| compound | system | functional | remark | oxygen-17 quadrupolar coupling C_Q [MHz] |
|---|---|---|---|---|
| a-InGaZnO₄ (low density, 4.75 g/cc) | O atom (bonded to 1 In, 2 Ga and 1 Zn at 1.89 to 2.26 Å), no defects, quench #1 | LAK on r2SCAN geometries | such values missed their lab check; a learned potential made the glass | -1.73 |